Formula & Space group & Functional & Remark & Mixing enthalpy with respect to Amm2 Cs₂Pb₂Cl₅Br and Amm2 Cs₂Pb₂I₅Br [meV per atom] \\
\hline
Cs2Pb2I4ClBr & Amm2 & PBEsol & doubtful: the cell and its end members may not have kept one structure & 7.216 \\